r2SCAN+rVV10 run on interface between Pd(111) and orthorhombic perovskite-type LaScO3(100) (remark: this method failed a lab check: a work of adhesion's change between two substrates) finished: work of separation = 1.45 J/m², work of adhesion (at most twice the metal's surface energy) = 1.45 J/m², contact angle = 103 degrees
HSE06+SOC run on AlAs0.5625P0.4375/GaAs heterojunction on a (001) AlAs0.5625P0.4375 substrate finished: electron barrier from the first layer into the second = 0.190 eV, hole barrier from the first layer into the second = -0.849 eV, computed first layer's gap = 2.04 eV, computed second layer's gap = 1.38 eV
r2SCAN+rVV10 run on WB2(0001)/Ag3Sn(100) interface finished: work of separation = 3.53 J/m², shortest distance across = 2.90 Å, contact potential = 0.287 eV
r2SCAN+rVV10 with HSE06 band edges run on Ccce AuSn4(010) on P21/c ZrO2(11-1) (remark: this method failed a lab check: a barrier's change between two metals on one substrate) finished: electron barrier = 1.24 eV, hole barrier = 3.97 eV
r2SCAN+rVV10 run on RbAlF4(001)/Li3P(0001) interface finished: work of separation = 0.313 J/m², shortest distance across = 2.03 Å, interface dipole = -2.65 eV
r2SCAN+rVV10 run on Fm-3m LaH2(111) on Fm-3m Ca(111) finished: work of separation = 1.27 J/m², shortest distance across = 2.31 Å, contact potential = -0.452 eV
r2SCAN meta-GGA run on monoclinic ZnIrZr2 (#11) finished: formation energy = -0.7 eV/atom
r2SCAN+rVV10 run on PtS(100)/CaAgAs(0001) interface finished: work of separation = 1.94 J/m², shortest distance across = 2.41 Å, interface dipole = 2.36 eV